Calculated properties

Mg₃ZnSe₂S₂ [No. 123] by PW91 (remark: doubtful: it includes the strain energy of another functional's geometry) -> enthalpy of mixing ΔH_mix from the Pm3̄m end members Mg₃ZnS₄ and Mg₃ZnSe₄ 13.49 meV atom⁻¹
Mg₃ZnSeS₃ [No. 221] by DFT-PBEsol (remark: doubtful: the cell and its end members may not have kept one structure) -> enthalpy of mixing ΔH_mix from the Pm3̄m end members Mg₃ZnS₄ and Mg₃ZnSe₄ 29.12 meV atom⁻¹